DFT results

Calculations on Cs3WO8 (space group I-42m, No. 121) with DFT-PBEsol yield a V/N of 18.6 A^3/atom.
Calculations on ordered Hf2.5Zr0.5N (space group C2, No. 5) with DFT-PBEsol yield a V/N of 17.0 A^3/atom.